## AlAsGa₄P₂Sb₂ (Cm, monoclinic)
revPBE+D3(BJ) results
remark: doubtful: it includes the strain energy of another functional's geometry
E_mix (ref. Ga₄AlAs₃Sb₂ and Ga₄AlP₃Sb₂, both Cm): 4.152 meV atom⁻¹